According to DFT (r2SCAN), an O atom (bonded to 1 In, 1 Ga and 1 Zn; 3.90 Å from the defect) at interstitial H (charge +1; as a hydroxyl; nearest metals In at 2.8 Å, Zn at 2.9 Å, In at 3.0 Å, Zn at 3.0 Å and In at 3.1 Å) in amorphous InGaZnO4 of low density (5.24 g/cm³) (remark: such values missed their lab check; a learned potential made the glass; includes a lasting rearrangement of the glass) has a C_Q(¹⁷O) of 5.94 MHz and an asymmetry ηQ of the quadrupole coupling tensor of 0.26.